{"formula": "α-Al2O3", "sg": "R-3c", "case": "substitutional As on the Al site, q = -3, S = 1/2, approximately C1 symmetry", "xc": "PBEsol on HSE06 geometries", "remark": "this charge is never the stable one", "net unpaired spin on all aluminum atoms combined [electrons]": 0.09, "net unpaired spin on all arsenic atoms combined [electrons]": 0.49, "net unpaired spin on all oxygen atoms combined [electrons]": 0.42}
{"formula": "beta-Si3N4", "case": "substitutional Al on the Si site adjacent to O at an interstitial site, q = 0, S = 1/2, approximately C1 symmetry", "xc": "PBEsol on HSE06 geometries", "net unpaired spin on all aluminum atoms combined [electrons]": 0.00, "net unpaired spin on all nitrogen atoms combined [electrons]": 0.60, "net unpaired spin on all oxygen atoms combined [electrons]": 0.37, "net unpaired spin on all silicon atoms combined [electrons]": 0.03}
{"formula": "alpha-quartz SiO2", "case": "substitutional Al on the Si site adjacent to a missing O atom, q = 0, S = 1/2, approximately C1 symmetry", "xc": "DD-PBE0 on HSE06 geometries", "remark": "this charge is never the stable one", "net unpaired spin on all aluminum atoms combined [electrons]": 0.16, "net unpaired spin on all oxygen atoms combined [electrons]": 0.26, "net unpaired spin on all silicon atoms combined [electrons]": 0.59}
{"formula": "Si-I", "case": "Al–vacancy pair, -2 charge state, S = 1/2, approximate C2h symmetry", "xc": "PBEsol on HSE06 geometries", "net unpaired spin on all aluminum atoms combined [electrons]": 0.03, "net unpaired spin on all silicon atoms combined [electrons]": 0.97}
{"formula": "w-AlN", "case": "missing Al atom adjacent to H at an interstitial site, -1 charge state, S = 1/2, symmetry close to Cs", "xc": "r2SCAN on HSE06 geometries", "net unpaired spin on all aluminum atoms combined [electrons]": 0.00, "net unpaired spin on all hydrogen atoms combined [electrons]": 0.00, "net unpaired spin on all nitrogen atoms combined [electrons]": 0.99}
{"formula": "cubic diamond (C)", "case": "Al at a substitutional site, spin-1/2 defect with charge 0 in a roughly C_3v configuration", "xc": "DD-PBE0 on HSE06 geometries", "net unpaired spin on all aluminum atoms combined [electrons]": 0.06, "net unpaired spin on all carbon atoms combined [electrons]": 0.94}
{"formula": "HfZrO4", "sg": "Pc", "case": "Al on Zr's site next to a vacancy of O, polar orthorhombic phase, Hf and Zr in alternate (001) planes, charge +2, spin 1/2, on the O site with 2 Hf and 2 Zr at a mean 2.19 Å, about C1 symmetry", "xc": "PBEsol on HSE06 geometries", "net unpaired spin on all aluminum atoms combined [electrons]": -0.01, "net unpaired spin on all hafnium atoms combined [electrons]": -0.01, "net unpaired spin on all oxygen atoms combined [electrons]": 1.02, "net unpaired spin on all zirconium atoms combined [electrons]": 0.00}
{"formula": "4H-SiC", "case": "substitutional Al on the Si site adjacent to a missing C atom, 4H phase, S = 1/2 center at the C h site and Si k site, net charge 0 e, local symmetry close to Cs", "xc": "PBEsol on HSE06 geometries", "net unpaired spin on all aluminum atoms combined [electrons]": 0.03, "net unpaired spin on all carbon atoms combined [electrons]": 0.28, "net unpaired spin on all silicon atoms combined [electrons]": 0.69}
{"formula": "Si2N2O", "sg": "Cmc21", "case": "Al on Si's site next to a vacancy of N, charge +1, spin 1/2, about C1 symmetry", "xc": "DD-PBE0 on HSE06 geometries", "remark": "this charge is never the stable one; not fully relaxed", "net unpaired spin on all aluminum atoms combined [electrons]": 0.02, "net unpaired spin on all nitrogen atoms combined [electrons]": 0.23, "net unpaired spin on all oxygen atoms combined [electrons]": 0.09, "net unpaired spin on all silicon atoms combined [electrons]": 0.66}
{"formula": "wurtzite ZnO", "sg": "P63mc", "case": "Al on Zn's site next to a vacancy of Zn, charge 0, spin 1/2, about C1 symmetry", "xc": "HSE06", "net unpaired spin on all aluminum atoms combined [electrons]": 0.00, "net unpaired spin on all oxygen atoms combined [electrons]": 0.98, "net unpaired spin on all zinc atoms combined [electrons]": 0.02}
{"formula": "HfO2", "sg": "Pca21", "case": "Al on Hf's site, charge 0, spin 1/2, about C1 symmetry", "xc": "DD-PBE0 on HSE06 geometries", "remark": "a lower, rearranged state exists; the electron may be partly the host's own", "net unpaired spin on all aluminum atoms combined [electrons]": -0.01, "net unpaired spin on all hafnium atoms combined [electrons]": -0.02, "net unpaired spin on all oxygen atoms combined [electrons]": 1.03}